DFT results

| Compound | Space group | System | Theory | Lattice constant a [Å] | Lattice constant c [Å] | Mean distance from the doped site to its 4 nearest neighbours [Å] | Change in volume per atom [%] |
|---|---|---|---|---|---|---|---|
| In2Ga4PSb5 | P3m1 | Sn substituting for Sb (site 2 of 5), 5% Sn | r2SCAN | 4.335 | 21.68 | 2.611 | -0.200 |